Calculated properties

We ran TM on trigonal TiSi2O6 (P-31m) and found that its ΔHf is -2.90 eV per atom.

We ran DFT-r2SCAN on monoclinic ordered Hf0.75Zr1.25S (Cm) and found that its ΔHf is -1.22 eV per atom.

When Si3Ge2Sn (P3m1) is calculated with rSCAN (remark: doubtful: it includes the strain energy of another functional's geometry), the ΔHf is 0.10 eV per atom.

When tetragonal Y2Ga (I4/mcm) is calculated with optB86b-vdW (remark: doubtful: it includes the strain energy of another functional's geometry), the ΔHf is -0.42 eV per atom.

We ran DFT-r2SCAN on tetragonal Zr5TaAu2 (P-4m2) and found that its ΔHf is -0.32 eV per atom.

When Sn2Ge3SeTe4 (Imm2) is calculated with SOGGA, the ΔHf is -0.18 eV per atom.

When HfRu2P2 (I4/mmm) is calculated with DFT (LDA), the ΔHf is -0.87 eV per atom.

When Heusler TiFe2Sn (Fm-3m) is calculated with DFT-PBEsol, the ΔHf is -0.35 eV per atom.

We ran optB88-vdW on cubic IrCoAl2 (Fm-3m) and found that its ΔHf is -0.81 eV per atom.

When tetragonal Ir3PtCu4 (P4/mmm) is calculated with PET-OMAD-S (machine-learned potential), the ΔHf is 0.16 eV per atom.

We ran DFT-r2SCAN on SrCaRh2Zn (Imm2) and found that its ΔHf is -0.42 eV per atom.

We ran SevenNet-0 (machine-learned potential) on triclinic Mg4Cd2TeSe5 (P1) and found that its ΔHf is -0.99 eV per atom.

We ran DFT-r2SCAN on BaSrCuAg (F-43m) and found that its ΔHf is -0.05 eV per atom.

We ran SCAN+rVV10 on tetragonal Au2ZnCl4 (I-42m) and found that its ΔHf is -0.48 eV per atom.

When K2Pb2O3 (I213) is calculated with DFT-HSE06, the ΔHf is -1.23 eV per atom.

We ran PET-OMat-S (machine-learned potential) on GaAl3P2Sb2 (Cm) and found that its ΔHf is -0.31 eV per atom.